Computed values

(110)-oriented ZrSi2 surface [Cmcm], outer planes as cut: Si/Si/Si/Si at depths of 0.0/0.7/1.1/1.8 Å, axes: 3.7 × 14.8 × 3.7 Å / r²SCAN+rVV10//rev-vdW-DF2 (remark: not checked against measurements) / surface energy σ (at mid-range chemical potentials) 2.03 J/m²
Si(100)-(2×1), with one H on each dimer atom, reaction Si-H* + MoCl5 → Si-Cl* + MoHCl4 at a full inhibitor layer of butylphosphonic acid (bound by BuPO3H2 + H* → PC4H10O3* + H2; 5.1 per nm²), 1.18 nm² cell / rev-vdW-DF2//r²SCAN+rVV10 (remark: not checked against measurements; a surface atom is drawn up, over an unknown barrier; from a constrained structure, not a true saddle; other bonds change too) / transition-state energy relative to the separated reactants 2.26 eV / activation barrier from the adsorbed state 2.84 eV / ΔE_TS = E_TS(with inhibitor) − E_TS(without inhibitor), best site on each surface 2.33 eV
unimolecular gas-phase decomposition of RuF(CO) to RuF + CO / r²SCAN-D4//ωB97X-D3(BJ) (remark: not checked against measurements) / bond dissociation energy at 0 K 2.46 eV
amorphous Ga-Zn oxide (Ga:Zn = 5:1), O atom (bonded to 2 Ga and 1 Zn at 1.83 to 1.97 Å), defect-free, quenched sample 2 / HSE06 on r²SCAN geometries (remark: such values missed their lab check; a learned potential made the glass) / ¹⁷O C_Q 5.61 MHz
amorphous Al2O3 with 7.2 OH per nm², MoCl5 adsorbed on a full inhibitor layer of hexanethiol (bound by HexSH + OH* → C6H13S* + H2O; 4.5 per nm²), 1.11 nm² cell / transition-state theory on HSE06-D3(BJ)//r²SCAN+rVV10 (remark: not checked against measurements; its electronic state is in doubt; one patch of a glass that a learned potential made; the adsorbed precursor has a lower state, perhaps behind a barrier; the slab has a lower form; with estimated vibrations) / log10[k_des,mol (s⁻¹)] at 250 °C 12.4
gaseous Ta(OEt)3⁺, doublet, cation of: triethoxotantalum / ωB97X-D3(BJ) / Hirshfeld partial charge on tantalum 0.93 e / Hirshfeld charge on each ethoxo ligand 0.02 e / integrated spin density on the Ta atom (Hirshfeld partitioning) 0.98 / Hirshfeld spin population on each ethoxo ligand 0.01
Σ35 (513)[11-2] symmetric tilt grain boundary in CsCl-type RuAl / RPBE (remark: not checked against measurements) / grain boundary energy 1.589 J/m²
amorphous 2:1:1 indium-gallium-zinc oxide, In atom (bonded to 5 O; 3.70 Å from the defect) at an O vacancy holding two H (charge 0; as two H on metals; the missing O was bonded to 1 In, 1 Ga and 2 Zn; nearest metals In at 1.9 Å, Ga at 2.0 Å, Zn at 2.1 Å, Zn at 2.2 Å and Zn at 3.6 Å) / LAK on r²SCAN geometries (remark: such values missed their lab check, which had only other elements; a learned potential made the glass) / indium-115 quadrupolar coupling C_Q -249 MHz
hydroxylated monoclinic HfO2 (001) slab, 7.6 bridging OH per nm², 7.6 OH per nm² replaced by Cl, simulation cell with a 1.05 nm² cross-section parallel to the surface / r²SCAN+rVV10 / ⟨q_Bader⟩ before modification, surface Hf sites taking up 2 added Cl 2.71 e / Q_Bader (mean, after modification) of surface Hf bonded to 2 added Cl 2.64 e / mean Hf–O back-bond length before modification, for back bonds that stay intact, surface Hf bonded to 2 of the added Cl 2.154 angstrom / mean d(Hf–O) of intact back bonds, post-modification, surface Hf with 2 added Cl 2.086 angstrom
the gas-phase oxidative addition Ru(C6H6) + H2 → RuH2(C6H6) / ωB97X-D3(BJ) / r_H–H (reacting bond, reactant 2) 0.76 angstrom / Mayer bond order of the reacting H–H bond in the second reactant 1.00
a free-standing (001) film of 6 cation layers cut from tetragonal (P42/nmc) Hf0.5Zr0.5O2, indexed on a 3.6 × 3.6 × 5.2 Å cell, Hf and Zr in alternate planes, 1×2 cell, bare / r²SCAN on r²SCAN+rVV10 geometries (remark: not checked against measurements; it may have no barrier to the lower form; only metastable) / surface energy σ (mean of both faces) 1.43 J/m² / total energy relative to the bulk m-phase (P21/c) 494.0 meV per cation / size of the vacuum-level shift from one face to the other 0.00 eV
N at the coincidence interface of Ru(0001) with N-terminated TiN(111), one solute atom per 1.01 nm², matched at 16:13 surface cells, rotated by 13.9°, TiN strained by 0.3% and 0.3% / DFT-PBEsol (remark: the same calculation in r2SCAN missed its lab check; an idealized interface, with no sites tried inside the TiN) / change in Griffith work of interfacial separation per solute atom (Rice-Wang, negative if embrittling), solute on the ruthenium fracture surface -2.63 eV
gaseous Ca(O2CH), name: (formato)calcium / ωB97X-D3(BJ) / Hirshfeld partial charge on calcium 0.45 e / Hirshfeld charge on the formato ligand -0.45 e / integrated spin density on the Ca atom (Hirshfeld partitioning) 0.97 / Hirshfeld spin population on the formato ligand 0.03
W(110) with a terrace O coverage of 8.0 nm⁻², etch step *WO2 + *O → WO3(g) (the W is an adatom, and takes O from the terrace), simulation cell with a 1.13 nm² cross-section parallel to the surface / r²SCAN+rVV10 / ΔZPE‡ -0.03 eV / ZPE(separated products) − ZPE(reactants) -0.03 eV
aqueous conversion of [PbCl2(H2O)] (trigonal pyramidal, singlet) to [PbCl2] (bent, singlet), water in the balanced reaction taken as liquid / r²SCAN-D4/SMD//B3LYP-D4 with no outer waters (remark: not checked against measurements) / standard Gibbs energy change (ΔG°, 25 °C) 14.5 kJ/mol
antipolar o-ZrO2 (100) film (Pbca, freestanding, 6 cation layers thick), 10.1 × 5.3 × 5.1 Å cell setting, -1.5% equibiaxial strain, adsorbate-free / LDA on r²SCAN+rVV10 geometries (remark: not checked against measurements) / surface energy σ (mean of both faces, relative to the equally strained crystal) 2.04 J/m² / energy difference ΔE relative to the undeformed monoclinic (P21/c) bulk crystal 572.7 meV per cation / energy of the equally strained parent crystal relative to the unstrained bulk monoclinic (P21/c) phase 21.0 meV per cation / size of the vacuum-level shift from one face to the other 0.00 eV
adlayer of atomic Rh on Rh(211), 1.07 nm² of surface per periodic cell / r²SCAN+rVV10//rev-vdW-DF2 (remark: not checked against measurements; at best metastable in rev-vdW-DF2; a forced packing, past saturation; the slab's lower magnetic state isn't used) / mean formation energy per adsorbate at 17.8 per nm², against Rh(s) 0.27 eV
self-trapped holes (a peroxide at charge +2) in amorphous In-Ga oxide (In:Ga = 1:2) / HSE06 (relaxed in HSE06) (remark: a learned potential made the glass; not checked against measurements, and a related check on crystals missed) / standard deviation over sites at the top of the valence band of the effective correlation energy U 0.23 eV
beta-Ga2O3 [C2/m], Fe on Ga's site, in its lowest form at each charge / DD-r²SCAN (remark: not checked against measurements) / ΔV_rel (q = -1, E_F = E_V) 5.2 Å³ / relaxation volume at charge -1, Fermi level at the bottom of the conduction band -2.0 Å³
gaseous SbH / ωB97M-V//PBE0-D3(BJ) / spin multiplicity of the lowest-energy spin state 3
bare Ru(0001) slab, reaction HfCl4 → HfCl3* + Cl* at a full inhibitor layer of thiophene (bound by thiophene → C4H4S*; 2.5 per nm²), cell footprint 1.57 nm² / r²SCAN+rVV10 (remark: an unconfirmed saddle) / reacting Hf-Cl distance at the transition state 3.16 angstrom / reacting Hf-Ru distance at the transition state 3.03 angstrom / reacting Cl-Ru distance at the transition state 2.90 angstrom
HF-assisted hydrolysis of the Si–Br bond in SiH3-Br in aqueous solution, 3 additional explicit H₂O, etchant at 1 mol L⁻¹, associative reaction path / ωB97M-V/SMD//B3LYP-D4 (remark: this method missed its lab check; rough, as its top isn't a saddle) / Gibbs free energy of activation ΔG‡ at 25 °C for the greatest climb from the reactants or any previously reached minimum (whether or not on the path) 40.9 kJ/mol / log10 k (Eyring, per bond, k in s⁻¹, 25 °C, 1 M etchant) 5.6 / Eyring log(k_2/M⁻¹ s⁻¹) per bond at 25 °C and infinite dilution 7.5
Ni5Al3 [Cmmm], Ni on Al's site, site of multiplicity 4 and symmetry m2m, with the a axis shorter than b / PBEsol + dilute-defect thermodynamics (remark: not checked against measurements) / E_f^eff (300 °C, stoichiometric) 1.02 eV / Arrhenius formation energy at 300 °C in Al-rich material (0.2 at.% excess Al) 1.46 eV / Arrhenius formation energy at 300 °C in Ni-rich material (0.2 at.% excess Ni) 0.58 eV
acetic acid adsorbed on a free monolayer of MoS2, 0.72 intact molecules per nm² / r²SCAN+rVV10 / E_def(surface) 0.00 eV / adsorbate strain energy (distortion/interaction analysis) 0.00 eV / interaction term of the adsorption energy, with adsorbate and surface in their deformed geometries -0.31 eV / ΔE_c,nl on adsorption (nonlocal dispersion term) -0.21 eV
wurtzite AlN, Ag_i / DD-RSH-CAM / r_min(Ag–N), charge state q = +3 2.19 angstrom / r_min(Ag–N), charge state q = +2 2.06 angstrom / r_min(Ag–N), charge state q = +1 2.05 angstrom / r_min(Ag–N), charge state q = 0 2.08 angstrom / r_min(Ag–N), charge state q = -1 2.05 angstrom
amorphous InGaZnO4 of low density (5.53 g/cm³), O atom (bonded to 3 Ga; 2.87 Å from the defect) at interstitial H (charge -1; as a hydroxyl; nearest metals Zn at 2.4 Å, Zn at 2.4 Å, Ga at 2.5 Å, In at 2.9 Å and Ga at 2.9 Å) / DFT-r2SCAN (remark: not checked against measurements; a learned potential made the glass; metals trap two of the electrons, and in HSE06 such forms are almost never as stable as charge +1; includes a lasting rearrangement of the glass; without the cell's charged background, about 0.2 eV higher per unit of positive charge; with the core hole its sign may differ) / O 1s binding energy shift in the initial-state approximation, relative to the O mean in the pristine film -0.04 eV / O 1s BE shift (initial state only, same atom, defective minus pristine) -0.19 eV
zincite (ZnO), Va_Zn–H_i, charge 0, spin 1/2, about C1 symmetry, nucleus: Zn with 4 O at 1.94 to 2.00 Å, 2.0 Å from the atom with the most spin, the lower in isotropic coupling's size of 2 such / DFT-HSE06 (remark: the isotropic part lacks core polarization) / isotropic part of the zinc-67 hyperfine coupling -17.9 MHz / ⁶⁷Zn anisotropic hyperfine constant b (A∥ = a + 2b) -1.66 MHz
amorphous In-Ga-Zn oxide (In:Ga:Zn = 1:3:2), O atom (bonded to 2 In, 1 Ga and 1 Zn; 3.31 Å from the defect) at interstitial H (charge -1; as a hydroxyl; nearest metals Zn at 2.2 Å, Ga at 2.5 Å, Ga at 2.7 Å, In at 2.8 Å and Ga at 3.0 Å) / HSE06 on r²SCAN geometries (remark: such values missed their lab check; a learned potential made the glass; it may ionize in a larger cell; metals trap two of the electrons, and in HSE06 such forms are almost never as stable as charge +1; includes a lasting rearrangement of the glass) / ¹⁷O C_Q -3.54 MHz
Si–N bond-breaking reaction between OH⁻ and a cluster mimicking silicon nitride (Si(NHSiH3)(OH)2-NHSiH3) under aqueous conditions, 3 additional explicit H₂O, etchant at 1 mol L⁻¹, associative reaction path / r²SCAN-D4/SMD//B3LYP-D4 (remark: this method missed its lab check; the change with temperature is unreliable; ωB97M-V's Si-N barriers are far below those from measured etch rates) / log10 k (Eyring, per bond, k in s⁻¹, 80 °C, 1 M etchant) 2.9
AlN:Mg,Hf (12.5 and 12.5 cat%, respectively), layered hexagonal structure with the layers fixed flat, no applied stress, one SQS realization with cell contents Al36Mg6Hf6N48 / r²SCAN+rVV10 / mean Bader charge on Al atoms 2.52 e / mean Bader charge on Hf atoms 2.35 e / mean Bader charge on Mg atoms 1.71 e / mean Bader charge on N atoms -2.40 e
gaseous IrCl2(NH2), name: amidodichloroiridium / binary-encounter-Bethe (BEB) theory on Hartree-Fock orbitals with an ωB97M-V threshold (remark: not checked against measurements; Hartree-Fock's electronic state may differ from DFT's) / electron collisional ionisation rate coefficient in a Maxwellian plasma with kT_e = 2 eV 4e-16 m³/s / electron collisional ionisation rate coefficient in a Maxwellian plasma with kT_e = 3 eV 3.1e-15 m³/s / electron collisional ionisation rate coefficient in a Maxwellian plasma with kT_e = 5 eV 1.9e-14 m³/s / electron collisional ionisation rate coefficient in a Maxwellian plasma with kT_e = 10 eV 9.9e-14 m³/s
bare (111) face of Pt, one impact of a neutral 6.8 eV Xe atom, 45° off-normal incidence, aimed along a line 1.08 Å from one top-layer Pt atom and 1.87 Å from another, substrate temperature 0 K, depths relative to the highest substrate atom, negative above it / r²SCAN molecular dynamics (remark: one trajectory, not a mean) / kinetic energy of the target slab 369.2 fs into the simulation 1.46 eV